Computed values

## zirconium nitride (Zr₄N) in Pm3̄m
PET-OMat-S (machine-learned potential) results
remark: without LO-TO splitting
ω_max(Γ): 446 cm-1